Simulation summary

formula  space group  method  remark  result
TiMnS8  P422  PBEsol+DMFT  -  largest lasting moment of a d shell in the paramagnet 0.678 μB; largest instantaneous moment of a d shell 1.995 μB; mass enhancement of the quasiparticles 1.531
Rb2Hg3Sn2S8  P-1, no. 2  HSE06  doubtful: it relaxed to a cell whose proportions differ from the given one's by over 8%  volume 31.6 Å³/atom